Computed values

[transition-state theory on ωB97M-V//r2SCAN+rVV10] α-cristobalite SiO2(101) with 4.9 Q3 silanols (single Si-OH) per nm², reaction O-AlEt2* + H2O → O-AlEt(OH)* + C2H6 (co-reactant's ligand exchange; following O-H* + AlEt3 → O-AlEt2* + C2H6; the grafted Al is bonded to one O and one OH of the surface), 1.63 nm² surface cell (remark: r2SCAN+rVV10 missed its lab check on barriers): lg(r/s⁻¹) per free surface site, gas → TS, 1 Torr, 200 °C = 2.0, lg(r/s⁻¹) per free surface site, gas → TS, 1 Torr, 300 °C = 1.9, lg(r/s⁻¹) per free surface site, gas → TS, 1 Torr, 400 °C = 1.8, log10 k (s⁻¹) for barrier crossing from the adsorbed state, 100 °C = 1.4, log10 k (s⁻¹) for barrier crossing from the adsorbed state, 200 °C = 3.6, log10 k (s⁻¹) for barrier crossing from the adsorbed state, 300 °C = 5.1
[HISS] InGaZnO4 in P2/m, Co_Ga, ordered-cation model, N↑ − N↓ equivalent to 3 μB at q = +1 and 4 μB at q = 0 (remark: the spin is unsure; a lower electronic state was found; such values missed their lab check): emission FWHM at 0 K for electron capture in charge state +1 = 0.60 eV